DFT results

crystal; symmetry; case; functional; remark; result
ordered InAs₀.₅Sb₀.₅; Cm; Ga_In center (site 6 of 8), sublattice concentration 1/24; hybrid DFT (HSE06); doubtful: the k-mesh, or the interpolation on it, may be too coarse; theoretical HOMO-LUMO gap 0.086 eV
ZrRu₂Sn; P4/mmm; -; hybrid DFT (HSE06); -; theoretical HOMO-LUMO gap 0.041 eV
Si-III; -; Ag_Si center, sublattice concentration 1/64; DFT (r2SCAN); -; theoretical HOMO-LUMO gap 0.000 eV
Ge₅Si₇; P2; -; GFN1-xTB (tight binding); -; theoretical HOMO-LUMO gap 0.164 eV
In5GaP2As4; P3m1; neutral In-on-P antisite (next to 4 In), 36-atom cell; HSE12s; doubtful: the moment doesn't fit the electron count, so bands are partly filled on this k-mesh; "theoretical HOMO-LUMO gap 0.000 eV; M_tot per cell 1 μB; largest on-site spin moment 0.121 μB"
RaHN; I4mm; C_N center, sublattice concentration 1/8; DD-r²SCANH; -; "theoretical HOMO-LUMO gap 0.000 eV; M_tot per cell 1 μB; largest on-site spin moment 0.428 μB"
stannite Cu2ZnSiTe4; I-42m; Zr substituting for Zn, 1 in 5; DFT (LDA); -; theoretical HOMO-LUMO gap 0.000 eV
scheelite-type BaMoO₄; -; In_Mo center, sublattice concentration 1/4; hybrid DFT (HSE06); doubtful: the cell's symmetry or starting geometry may have kept it from a lower structure; theoretical HOMO-LUMO gap 0.231 eV
SiC; P3m1; S substituting for C (site 2 of 5), 1 in 20; PBEsol+D3(BJ); doubtful: the cell, or its vacuum, may be too small for this result; theoretical HOMO-LUMO gap 0.128 eV
In₆GaNAs₆; Cm; neutral V_As center (site 3 of 6), calculated in a cell of 42 atoms; r²SCAN+D4; -; theoretical HOMO-LUMO gap 0.000 eV
RbK₂Mn₂F₇; I4/mmm; Ga_Mn center, sublattice concentration 1/4; hybrid DFT (HSE06); not the ground state; "theoretical HOMO-LUMO gap 1.326 eV; M_tot per cell 14 μB; largest on-site spin moment 4.646 μB"
SnTeS₄; -; Ta_Sn center in a sheet, sublattice concentration 1/12; HISS; -; "theoretical HOMO-LUMO gap 0.944 eV; M_tot per cell 1 μB; largest on-site spin moment 0.398 μB"
In5GaSb6; Cm; Bi substituting for Sb (site 4 of 6), 1 in 18; hybrid DFT (HSE06); -; theoretical HOMO-LUMO gap 0.115 eV
Sn₄Ge₂S₃Te₃; Pm; neutral Sn_Te center (next to 6 Sn), calculated in a cell of 24 atoms; DFT (r2SCAN); -; theoretical HOMO-LUMO gap 0.000 eV
Cd₃Zn₅S₅Se₃; Pm; Bi_Se center (next to 3 Cd and 1 Zn), sublattice concentration 1/6; hybrid DFT (HSE06); -; theoretical HOMO-LUMO gap 0.000 eV
ilmenite-type CdSnO₃; -; neutral Cd_Sn center, calculated in a cell of 40 atoms; Hartree-Fock; -; theoretical HOMO-LUMO gap 7.386 eV
Li₄UO₅; I4/m; P_O center (next to 5 Li and 1 U), sublattice concentration 1/20; hybrid DFT (HSE06); -; "theoretical HOMO-LUMO gap 1.522 eV; M_tot per cell 1 μB; largest on-site spin moment 0.360 μB"
In₅Ga₃P₆Sb₂; Fmm2; neutral V_Sb center, calculated in a cell of 32 atoms; hybrid DFT (HSE06); -; theoretical HOMO-LUMO gap 0.000 eV
double perovskite La₂CoPtO₆; -; neutral Hᵢ center, calculated in a cell of 40 atoms; DFT (PBEsol); -; theoretical HOMO-LUMO gap 0.000 eV
WO3; P-421m; Sc substituting for W, 1 in 8; hybrid DFT (HSE06); -; "theoretical HOMO-LUMO gap 2.124 eV; M_tot per cell 3 μB; largest on-site spin moment 1.188 μB"
orthorhombic MgGeN₂; -; Bi_Mg center, sublattice concentration 1/8; RS-DDH; -; "theoretical HOMO-LUMO gap 1.683 eV; M_tot per cell 1 μB; largest on-site spin moment 0.352 μB"
Ba₃NiO₄; R-3c; K_Ba center, sublattice concentration 1/12; RS-DDH; -; "theoretical HOMO-LUMO gap 1.154 eV; M_tot per cell 9 μB; largest on-site spin moment 1.818 μB"
CaGeTe2; Pm; B substituting for Ge, 1 in 8; PBEsol0; -; "theoretical HOMO-LUMO gap 0.936 eV; M_tot per cell 1 μB; largest on-site spin moment 0.399 μB"
In₂Ga₃BAs₆; Pmm2; neutral V_As center (site 2 of 6), calculated in a cell of 24 atoms; BEEF-vdW; -; theoretical HOMO-LUMO gap 0.000 eV